DFT results

* reaction in which HF cleaves the Zr–N bond of Zr(OH)3-NHZr(OH)3, a model fragment of an oxidised zirconium nitride surface, in an aqueous medium, pathway with the entering group first bound to the metal, at 1 M etchant with 3 more explicit waters: ωB97M-V/C-PCM//B3LYP-D4 (remark: this method missed its lab check; no saddle was found, so a constrained structure stands in for it; includes the metal's uptake of water; the metal may hold too few waters; forms with a further bridge, which can be much lower, were left out) Gibbs energy at 25 °C of the second transition state, where the zirconium–nitrogen bond breaks, referenced to infinitely separated reactants -165.7 kJ/mol
* Si–Si cleavage step in silicon wet etching by aqueous HF2⁻ with NH4⁺ (cluster model Si(SiH3)F2-SiH3), 3 additional explicit water molecules, 1 M preassociated etchant, associative pathway: PBE0-D3(BJ)/SMD//B3LYP-D4 (remark: this method missed its lab check; no saddle was found, so a constrained structure stands in for it) free energy of the Si–Si cleavage transition state TS2 at 25 °C relative to the reactants at infinite separation 70.8 kJ/mol, Gibbs energy at 25 °C of the third activated complex (formation of the Si–F bond and transfer of hydrogen) taking the separated reactants as zero 70.1 kJ/mol
* aqueous cleavage of the Si-Cl bond of Si(OSiH3)3-Cl (a cluster model of SiO2 with leftover Cl) by water (helped by HF), 1 M etchant, 3 more waters treated explicitly, associative channel: r²SCAN-D4/SMD//B3LYP-D4 (remark: this method missed its lab check; in ωB97M-V/SMD it lies below a neighboring minimum, so is no barrier from that side) Gibbs free energy of TS2 (Si–Cl bond cleavage with H transfer) relative to the separated reactants at 25 °C 46.0 kJ/mol
* acid attack by aqueous H3O⁺ that hydrolyzes the Si-O bond of the Si oxynitride model cluster SiF3-OSi(NH2)3, 1 M etchant, 3 more waters treated explicitly, associative channel: r²SCAN-D4/SMD//B3LYP-D4 (remark: this method missed its lab check; in ωB97M-V/SMD it lies below a neighboring minimum, so is no barrier from that side) G(TS2) − G(separated reactants) for H transfer at 25 °C -23.7 kJ/mol
* reaction in which HCl cleaves the Nb–N bond of NbO(OH)2-NHNbO(OH)2, a model fragment of an oxidised niobium nitride surface, in an aqueous medium, 3 additional explicit water molecules, 1 M preassociated etchant, incoming ligand binds to the metal first: ωB97M-V/SMD//B3LYP-D4 (remark: this method missed its lab check; no saddle was found, so a constrained structure stands in for it; includes the metal's uptake of water; the metal may hold too few waters; forms with a further bridge, which can be much lower, were left out) Gibbs energy at 25 °C of the second transition state, where the niobium–nitrogen bond breaks, referenced to infinitely separated reactants -59.0 kJ/mol
* aqueous Y-O scission with H2O2 as the etching species (no O-O cleavage, YCl2(H2O)-OY(OH)2(H2O) cluster for Y2O3), pathway with the entering group first bound to the metal, at 1 M etchant with 3 more explicit waters: LC-ωPBE-D3(BJ)/SMD//B3LYP-D4 (remark: this method missed its lab check; in ωB97M-V/SMD it lies below a neighboring minimum, so is no barrier from that side; includes the metal's uptake of water; the metal may hold too few waters; forms with a further bridge, which can be much lower, were left out) G(TS2) − G(separated reactants) for H transfer at 25 °C -80.5 kJ/mol
* the aqueous cleavage of the Si-N bond of Si(NH2)2(OH)-NHSiH3 (a cluster model of silicon nitride) by water, 3 further explicit waters, in pure water, associative path: PBE0-D3(BJ)/SMD//B3LYP-D4 (remark: this method missed its lab check; in ωB97M-V/SMD it lies below a neighboring minimum, so is no barrier from that side) G(TS2, 2 H transfers) − G(separated reactants) at 25 °C 47.9 kJ/mol, ΔG(isolated reactants → H-transfer TS4) at 25 °C 21.2 kJ/mol
* HF attack on the germanium model cluster GeHF2-GeH3 with Ge–Ge bond rupture in aqueous solution, 1 M etchant, 3 more waters treated explicitly, associative channel: ωB97M-V/C-PCM//B3LYP-D4 (remark: this method missed its lab check; the vibrations don't confirm a saddle) free energy of the Ge–Ge cleavage transition state TS2 at 25 °C relative to the reactants at infinite separation 167.8 kJ/mol